trigonal Au2ScYSi2 [P3m1], under 8 GPa pressure | DFT-PBEsol | volume 17 Å³ per atom
tetragonal AlV2 [I4/mmm] | SOGGA | elastic constant C13 104.0 GPa | elastic constant C33 253.3 GPa | elastic constant C44 127.9 GPa | Poisson's ratio (Hill average) 0.245 | longitudinal speed of sound in a polycrystal 7.566 km/s | transverse speed of sound in a polycrystal 4.400 km/s
tetragonal HgCu2SiS4 [I-42m], under 2 GPa pressure | DFT-r2SCAN | volume 19 Å³ per atom
monoclinic C4Br2F6Te [C2/c] | SG4 (remark: doubtful: it includes the strain energy of another functional's geometry) | formation energy -0.7 eV per atom